First-principles data

| Crystal | System | Functional | Remark | Result |
|---|---|---|---|---|
| clean Mo(110) surface | surface Mo atom (bonded to 10 Mo, and to Cl of the adsorbate; level with the adsorbate-free surface's top heavy atom; one of 3 alike) beside the adsorbed product of the step SiH2Cl* → SiH2* + Cl* (earlier: SiH2Cl2 dissociates at its bond to Cl), coverage 0.89 per nm² | PBEsol ΔSCF on r²SCAN+rVV10 geometries | its lab check passed, but had no case like this; the product may have lower forms | BE(Mo 3d5/2) relative to the Fermi edge with single-line experimental calibration 227.76 eV; ΔBE(Mo 3d5/2) vs. the substrate peak -0.13 eV |
| non-crystalline In–Ga–Zn oxide with [In]:[Ga]:[Zn] = 5:1:6 | O atom (neighbours Zn at 2.00 Å (which has 4 O), In at 2.10 Å (5 O), In at 2.11 Å (6 O), Zn at 2.13 Å (4 O); 2.59 Å from the defect) at an O vacancy (charge 0; the missing O was bonded to 2 In and 2 Zn; nearest metals In at 1.4 Å, Zn at 2.2 Å, Zn at 2.6 Å, Zn at 2.6 Å and In at 2.7 Å), 1 eV broadening, energy scale calibrated to ZnO's measured peak | LAK with a full core hole on r²SCAN geometries | not checked against measurements; a learned potential made the glass | oxygen K-edge photoabsorption cross section at peak 1 of 3 1.02 Mb; O K-edge XAS intensity at the top of peak 2 of 3 (as a cross section) 0.68 Mb; maximum cross-section of the 3rd of 3 peaks in the O K-edge absorption spectrum 0.46 Mb |
| Al(CH3)Cl2(a) → AlCl2(a) + CH3(a), θ-CuAl2(001), Al termination | - | harmonic transition-state theory on RPBE//rev-vdW-DF2 | - | log10(k$_1$/s⁻¹), forward step, T = 200 °C 3.3; log10(k$_1$/s⁻¹), forward step, T = 300 °C 4.9; log10(k$_1$/s⁻¹), forward step, T = 400 °C 6.0; log10 k$_b$ (s⁻¹ per site, unit coverages) at 300 °C 5.6; log10 of the reactive sticking coefficient at 300 °C -4.5 |
| gas-phase reaction BH2F → BH + HF | - | CCSD(T)//PBE0-D3(BJ) | not checked against measurements | ΔH$_{rxn}$ at 298 K 469.8 kJ mol⁻¹ |